DFT results

compound; symmetry; functional; remark; energy of mixing ΔE_mix (reference states: AlN and AlAs, both in space group P63mc) [meV atom⁻¹]
Al3As2N; Cmc21; AM05; doubtful: it includes the strain energy of another functional's geometry; 138.6